Simulation summary

Compound & Space group & System & Theory & Remark & Result \\
\hline
N site occupied by F in a stack of amorphous HfO$_{2}$ between two TiN(001) contacts & - & in the electrode's outer plane at interface 1, at a site bonded to 5 Ti, 8.6×10¹³ per cm² & LAK & one site in one model & net atomic charge of F from Bader analysis -0.88 e \\
CF$_{4}$ on F-functionalized α-cristobalite SiO$_{2}$(101) (4.9 F per nm²) & - & coverage 0.61 per nm², intact & r2SCAN+rVV10 & - & net Bader charge of the adsorbate -0.01 e; vacuum-level change caused by the adsorbate -0.05 eV \\
a-InGaZnO$_{4}$ surface at a coverage of 6.9 OH/nm² & - & band of the bend of OH bonded to Ga and In (the lower in wavenumber of 2 such; one mode per cell) at the reacting site before the step O-GaMe2* + H2O → O-GaMe(OH)* + CH4 (earlier: GaMe3 binds at O-H and loses Me as CH4), 1.2 nm² cell & PBEsol & not checked against measurements; one small patch, and a learned potential made the glass; noisy force constants; rough, from few k-points & I$_{IR}$ per cell (in-plane, x + y) 49 km/mol \\
Cl/Si(111) (1 ML, one Cl on each top Si) & - & Si atom (in SiH3; bonded to 3 H, and to Si of the surface) of reacted Si2H6 (split into SiH3 (on Si) and ClH3Si (with Cl from the slab, with no bond to the surface)), coverage 0.87 per nm² & HSE06 ΔSCF on r2SCAN+rVV10 geometries & not checked against measurements; other products may be lower & BE(Si 2p3/2) − BE(Si 2p3/2, Si bonded to 3 H and Si in Si$_{2}$H$_{6}$ gas) -1.35 eV \\
vapor-phase oxidative addition (OA) step CoCl$_{2}$ + CH$_{4}$ → CoH(CH$_{3}$)Cl$_{2}$ & - & - & r2SCAN-D4 on a saddle from the learned potential OrbMol-v2 & not checked against measurements; DFT didn't confirm this saddle & transition-state electronic energy relative to the separated reactants (quartet path) 240.6 kJ/mol \\
F-43m phase of GaAs with Hg-for-Ga substitution at 6.25% of the Ga positions (doping level 1.4×10²¹ cm⁻³) & - & periodic array of neutral dopants, at the undoped r2SCAN lattice, no spin-orbit coupling & LAK on r2SCAN geometries & not checked against measurements & hole Fermi energy measured down from the top of the valence band 0.289 eV; Fermi level position below the conduction band minimum 1.509 eV \\
gas-phase dissociative ionization e⁻ + SiMe3(hfac) → SiMe2(hfac) + CH3⁺ + 2 e⁻ & - & hfac: hexafluoroacetylacetonato & r2SCAN-D4//ωB97X-D3(BJ) & not checked against measurements & thermochemical onset at 0 K 11.34 eV \\
germanium-I & - & complex of a substitutional C impurity and a substitutional N impurity, at the measured lattice, charge 0, spin 1/2, about C3v symmetry, nucleus: C with 3 Ge at 1.99 Å, part of the defect and with the most spin & DD-PBE0 on HSE06 geometries & - & isotropic HFCC for ¹³C 61.2 MHz; b(¹³C) (where A∥ = a + 2b) 42.8 MHz; N↑ − N↓ in the atom's Voronoi cell 0.489 electrons \\
amorphous In-Ga-Zn-O (In:Ga:Zn = 10:1:1) & - & O atom (bonded to 3 In and 1 Ga; 2.80 Å from the defect) at an O vacancy (charge 0; the missing O was bonded to 3 In and 1 Ga; nearest metals Ga at 1.5 Å, In at 2.2 Å, In at 2.2 Å, In at 2.8 Å and In at 3.6 Å) & r2SCAN & such values missed their lab check; a learned potential made the glass; the structure isn't a minimum in HSE06; includes a lasting rearrangement of the glass & ¹⁷O quadrupolar coupling constant C_Q 2.31 MHz; η (EFG) 0.68 \\
monoclinic ZrO$_{2}$($\bar{1}$11), hydroxylated, with 2.3 terminal and 2.3 μ-OH and 2.3 H$_{2}$O per nm² & - & etch step HF(g) → F (on 1 Zr) + H (on 1 O) (HF splitting its H-F bond, starting over Zr and O), 1.33 nm² cell & RPBE//r2SCAN+rVV10 & not checked against measurements & E(TS) − E(adsorbed reactants) 0.07 eV; transition-state energy relative to the separated reactants -0.27 eV; reverse activation energy 0.60 eV \\
a-Al$_{2}$O$_{3}$ with OH coverage of 7.2 nm⁻² & - & surface Al atom (bonded to 5 O, and to O of the adsorbate; 1.8 Å below the adsorbate-free surface's top heavy atom) beside intact adsorbed 2,2,6,6-tetramethyl-3,5-heptanedione (enol), coverage 0.45 per nm² & r2SCAN ΔSCF on r2SCAN+rVV10 geometries & its lab check passed, but had no case like this; one small patch, and a learned potential made the glass; the surface is metastable, as it has a lower form & binding energy offset of the aluminum 2p3/2 photoemission peak from the substrate's own peak 0.84 eV; initial-state component of the Al 2p3/2 binding energy shift with respect to the substrate line 0.73 eV; final-state component of the Al 2p3/2 CLS (referenced to the substrate line) 0.11 eV \\
β-Si$_{3}$N$_{4}$(0001) functionalized with NH$_{2}$ at 6.0/nm² and NH at 6.0/nm² & - & band of the N-H stretch of weakly hydrogen-bonded NH2 bonded to Hf and Si (mixed with the antisymmetric N-H stretch of hydrogen-bonded NH2 bonded to Hf and Si; the higher in wavenumber of 2 such; one mode per cell) at the reacting site after the step N-H* + HfI4 → N-HfI3* + HI, 1.5 nm² cell & rev-vdW-DF2 & the product may have lower forms & average length of the bonds undergoing the stretching vibration 1.026 Å \\
bare (10$\bar{1}$0) face of GaN & - & C atom (in C8H13Pt; bonded to H, 2 C and Pt; one of 2 alike) of reacted Pt(MeCp)Me3 (split into C8H13Pt (on Ga and N) and CH3 (on Ga)), coverage 1.01 per nm² & HSE06 ΔSCF on r2SCAN+rVV10 geometries & not checked against measurements; other products may be lower & core-level C 1s binding-energy shift (relative to C bonded to H, 2 C and Pt in gaseous Pt(MeCp)Me3, a mean over 4 such atoms) -0.37 eV \\
HfZrO$_{4}$ (HZO) & Pc & complex of a C-on-O substitution and a W-on-Hf substitution, polar orthorhombic phase, Hf and Zr in alternate (001) planes, charge -1, spin 1/2, on the O site with 1 Hf and 2 Zr at a mean 2.11 Å, about C1 symmetry, nucleus: O with 1 Hf at 2.04 Å, 1 W at 2.09 Å and 1 Zr at 2.11 Å, 2.09 Å from the atom with the most spin & r2SCAN on HSE06 geometries & - & ¹⁷O quadrupole coupling constant -2.27 MHz; N↑ − N↓ in the atom's Voronoi cell 0.053 electrons \\
isolated-molecule (gas-phase) reaction Hf(N(CH$_{3}$)$_{2}$)4 + N$_{2}$H$_{4}$ → Hf(N(CH$_{3}$)$_{2}$)3(NH$_{2}$NH) + HN(CH$_{3}$)$_{2}$ & - & - & ωB97X-D3(BJ) & - & Hf–N internuclear separation for the new bond in the first-listed product 2.06 Å; MBO of the newly formed Hf–N bond in product 1 1.20; Hf Hirshfeld charge (first product) 0.68 e; H-N bond length in the second product (bond formed by the reaction) 1.01 Å; BO_Mayer(H–N) of the new bond in product 2 0.98 \\
RhSi (rhodium silicide) & Pnma & one Ar atom captured by the Si monovacancy, Ar next to 6 Rh and 4 Si & r2SCAN & not checked against measurements; the small cell strains the interstitial, raising its energy & vacancy trapping energy of interstitial argon neglecting zero-point energy (positive when trapping is favorable) 4.76 eV; ZPE-corrected binding energy of interstitial argon to the vacancy (positive for attraction) 4.77 eV \\
amorphous ZrSiO$_{4}$ network & - & reaction Zr-O + NH3 → Zr-NH2 + H-O of one molecule with one Zr-O bond, at one 1.93 Å bond picked for a low transition state and for a low product, with the attacked Zr bonded to 7 O, and the leaving O to 2 Zr at an angle of 116° to the bond & r2SCAN+rVV10 & a learned potential made the glass; other bonds change too & ΔZPE of the pre-reaction complex (vs. free molecule + bare glass) 0.15 eV \\
near-interface O vacancy with 2 N substituted for 2 O beside it, for amorphous HfO$_{2}$ on amorphous In$_{2}$O$_{3}$ & - & 2.0 Å into the amorphous HfO2 from interface 1 & TASK & one site in one model; a metastable level in HSE06; the defect moves or rebonds away from this site; a nearby site is lower; a lower state of another sort isn't counted; includes a wider rearrangement of the stack; an unsure charge correction; the same calculation in HSE06 missed its lab check & ε(+6/+5) − E$_{VBM}$, a-In$_{2}$O$_{3}$ 1.77 eV \\
zb-BeO:Mg with Mg on 8.33% of cation sites & - & stress-free, one quasi-random Be44Mg4O48 cell & r2SCAN+rVV10 & not checked against measurements & energy difference from the wurtzite phase, E − E$_{wurtzite}$ 22.1 meV per formula unit \\
decomposition of adsorbed CoH(PF$_{3}$)$_{2}$ to adsorbed CoH(PF$_{3}$) and adsorbed PF$_{3}$ on Co/Si-terminated CoSi$_{2}$(110) & - & - & harmonic transition-state theory on RPBE//rev-vdW-DF2 & - & log10 k$_{fwd}$ (s⁻¹) at 200 °C 4.7; log10 k$_{fwd}$ (s⁻¹) at 300 °C 6.2; log10 k$_{fwd}$ (s⁻¹) at 400 °C 7.2; log10 of the site-normalized backward rate constant in s⁻¹ at unit coverages, 300 °C -1.5 \\
amorphous In-Ga-Zn oxide (In:Ga:Zn = 2:1:1) & - & H atom (of a hydroxyl; nearest O at 0.983 and 2.06 Å; its O has Zn at 2.00 Å (which has 4 O), In at 2.26 Å (5 O), In at 2.40 Å (5 O)) at interstitial H (charge +1; as a hydroxyl; nearest metals Zn at 2.6 Å, In at 2.7 Å, In at 3.0 Å, In at 3.0 Å and In at 3.0 Å) & r2SCAN & such values missed their lab check, which had only other elements; a learned potential made the glass; includes a lasting rearrangement of the glass & ²H QCC (C_Q) 0.244 MHz; η (EFG) 0.05 \\
bare Ta(110) facet & - & reaction F* + SiF3* → SiF4 (ligand's removal by a reducing agent's fragment; following SiF4 → SiF3* + F*; the grafted Si is bonded to three Ta of the surface), 1.23 nm² cell & r2SCAN+rVV10 & - & QTAIM (Bader) charge of the reacting Si atom at the transition state 1.94 e \\
an extra S atom in amorphous TaN & - & mean over cells & r2SCAN & not checked against measurements; the glass itself settled at a site, which makes this unsure; the glass itself settled at a saddle, which makes this unsure; a most stable site has a host atom moved to another place, and a lower one may have been missed; one hop may have a higher saddle; leaves out a cell with no converged saddle; a learned potential made the glass & quantum zero-point correction to the diffusion activation energy 0.00 eV \\
wurtzite-structure Al$_{0.67}$Sc$_{0.33}$N with 16.7% of its cation sites occupied by Y & - & (0001) film at 0% biaxial strain, one quasi-random Al24Sc16Y8N48 cell, uniform polarization reversal through the layered hexagonal structure & HSE06 on r2SCAN+rVV10 geometries & - & calculated E$_{g}$ (at the transition state) 2.04 eV \\